Calculated properties

According to DFT-PBEsol, interstitial Au diffusion in rutile GeO2 (path: the lowest for long-range travel along one line, charge +1) (remark: not checked against measurements) has a lowest eigenvalue of the saddle-point elastic dipole tensor relative to the orientation-averaged ground state (positive for lattice expansion) of -10.2 eV, an intermediate principal value of the saddle-point elastic dipole tensor relative to the orientation-averaged ground state (positive = expansive) of -2.8 eV and a largest principal value of the saddle-point elastic dipole tensor relative to the orientationally averaged ground-state dipole tensor (positive for lattice expansion) of 0.9 eV.